{"compound": "Ni(iPr-amd)2 adsorbed on Al/Ni-terminated NiAl(110) precovered with 21.9 Ni per nm²", "system": "1.64 nm² cell, iPr-amd: N,N'-diisopropylacetamidinate", "method": "rev-vdW-DF2", "shortest Ni(adsorbate)–Ni(surface) bond length [Å]": 2.33, "minimum adsorbate–surface N–Ni distance [Å]": 1.91, "longest intra-adsorbate C-C bond length [Å]": 1.54, "max. Ni-N bond length (adsorbate) [Å]": 1.93, "max. C-N bond length (adsorbate) [Å]": 1.51}